DFT-r2SCAN predicts that Y2O4 (C2/m) has a phonon thermal conductivity κ_ph in the direction where it is highest, from the Boltzmann equation with r2SCAN at 300 K of 18.67 W/(m K) and a lattice thermal conductivity enhancement on isotopic purification at 300 K (r2SCAN) of 0.04 %.
DFT-r2SCAN predicts that HfCuTlSe3 (Cmcm) has a phonon thermal conductivity κ_ph in the direction where it is highest, from the Boltzmann equation with r2SCAN at 300 K of 1.41 W/(m K).
DFT-r2SCAN predicts that CdGa4O7 (C2/c) has a phonon thermal conductivity κ_ph in the direction where it is highest, from the Boltzmann equation with r2SCAN at 300 K of 7.04 W/(m K).
DFT-r2SCAN predicts that MgCa2Na4Si2N6 (C2/m) has a phonon thermal conductivity κ_ph in the direction where it is highest, from the Boltzmann equation with r2SCAN at 300 K of 8.77 W/(m K).
DFT-r2SCAN gives InVO4 (Cmcm) a phonon thermal conductivity κ_ph in the direction where it is highest, from the Boltzmann equation with r2SCAN at 300 K of 14.84 W/(m K).
DFT-r2SCAN predicts that MnMgAg2O4 (P2/c) (temperature: 300) (remark: without scattering by spins) has a phonon thermal conductivity κ_ph in the direction where it is highest, from the Boltzmann equation with r2SCAN at 300 K of 29.52 W/(m K), a Tr(κ_L)/3 of the isotopically pure material at 300 K (BTE, r2SCAN functional) of 20.66 W/(m K), a r2SCAN-BTE κ_l ∥ a at 300 K of 28.73 W/(m K), a κ_L along b at 300 K (r2SCAN, phonon BTE) of 13.54 W/(m K) and a κ_L,c(300 K) from DFT (r2SCAN) + phonon BTE of 17.84 W/(m K).
DFT-r2SCAN predicts that BeCu2GeS4 (I-42m) has a phonon thermal conductivity κ_ph in the direction where it is highest, from the Boltzmann equation with r2SCAN at 300 K of 9.48 W/(m K) and a lattice thermal conductivity enhancement on isotopic purification at 300 K (r2SCAN) of 1.48 %.
DFT-r2SCAN predicts that AgCdAlTe3 (Cm) has a phonon thermal conductivity κ_ph in the direction where it is highest, from the Boltzmann equation with r2SCAN at 300 K of 2.25 W/(m K).